First-principles data

- Si_Ta in ε-TaN(10-11) (N termination, site depth 0.9 Å): rev-vdW-DF2 shortest Si–Ta distance 2.60 Å